Computed values

cubic BAs (space group F-43m), Mn on B's site, net spin 4 μB at charge 0 and 5 μB at charge -1 / DFT-r2SCAN (remark: this method missed its lab check) / (0/−) level relative to the valence band maximum: 0.47 eV / (0/−) level's depth below the conduction band minimum: 0.90 eV
bare MgO(100), F atom (bonded to 2 Mg of the surface) of reacted XeF2 (split into Xe (with no bond to the surface) and 2 × F (on Mg)), coverage 0.71 per nm² / HSE06 ΔSCF on r2SCAN+rVV10 geometries (remark: its lab check passed, but had no case like this; other products may be lower) / F 1s BE (vs. E_vac of the adsorbate-free surface, one-point calibration to experiment): 687.56 eV
HfB2 (space group P6/mmm, no. 191), cleavage along the (10-10) plane, AlB2-type, cut containing steps, periodic in a 4.69 × 4.69 Å cell (angle 96°) / RPBE on rescaled r2SCAN geometries (remark: not checked against measurements) / relaxed cleavage energy (sum over both faces, most stable structure found in r2SCAN): 6.75 J/m2
α-AlF3(01-12), six-coordinated site, ligand transfer F* + Al(C2H5)3 → C2H5* + AlF(C2H5)2, which hands C2H5 to a top Al atom (originally bonded to 6 F), simulation cell with a 1.92 nm² cross-section parallel to the surface / HSE06-D3(BJ)//r2SCAN+rVV10 (remark: not checked against measurements) / adsorption energy before reaction (negative if bound): -1.85 eV / reaction energy before product desorption, relative to the separated reactants: -1.26 eV / ΔE (separated reactants → separated products, most stable surface structure found): -0.10 eV
a-InGaO (In:Ga = 3:1), O atom (bonded to 4 In at 2.14 to 2.35 Å), quenched structure 5, no defects / HSE06 on r2SCAN geometries (remark: such values missed their lab check; a learned potential made the glass) / oxygen-17 quadrupolar coupling C_Q: 2.21 MHz
a-InGaO (In:Ga = 1:5), Ga atom (neighbours O at 1.84, 1.84 and 1.84 Å; H at 1.62 Å; nearest metal In at 2.98 Å; 1.59 Å from the defect) at an O vacancy holding one H (charge +1; as H on metal; the missing O was bonded to 1 In and 2 Ga; nearest metals Ga at 1.6 Å, In at 2.3 Å, Ga at 2.7 Å, Ga at 2.9 Å and Ga at 3.2 Å) / DFT-r2SCAN (remark: such values missed their lab check; a learned potential made the glass; includes a lasting rearrangement of the glass) / nuclear quadrupole coupling constant C_Q of ⁷¹Ga: 10.6 MHz / asymmetry parameter of the nuclear quadrupole interaction: 0.26
free-standing Hf0.5Zr0.5O2 slab (parent phase: tetragonal P42/nmc, orientation: (101), cation layers: 6), indexed on a 3.6 × 3.6 × 5.2 Å cell, Hf and Zr in alternate planes, 1×2 cell, bare, doped with 2 La for Hf and 1 O vacancy per 90 Å² cell, dopants in the outermost cation layer at the face with the lower vacuum level before doping / r2SCAN+rVV10 (remark: not checked against measurements) / La dissolution energy from hexagonal-phase La2O3, with monoclinic HfO2 as by-product: -1.516 eV per La / vacuum-level offset relative to its undoped value (high-E_vac face minus low-E_vac face, labelled prior to doping): 0.67 eV
alpha-Al2O3, pair made of a Hf dopant on an Al site and a vacant O site, most stable geometry for each charge state / DD-r2SCAN (remark: the supercell may bias an open shell's anisotropy; not checked against measurements) / algebraically smallest eigenvalue of Pij, the elastic dipole tensor, in the 0 charge state (positive if the crystal expands): 9.1 eV / second-largest principal component of the elastic dipole tensor for charge state 0 (positive if the defect expands the lattice): 12.7 eV / elastic dipole tensor, max. principal value (q = 0, > 0 for expansion): 17.6 eV